DFT results

A neutral O interstitial in MnPtNi2 (P4/mmm) (32-atom cell) was studied in PBEsol (remark: doubtful: two programs disagree under PBEsol), where its total spin magnetic moment of the cell equals 37.14 μ_B and its highest spin moment of any atom equals 3.272 μ_B.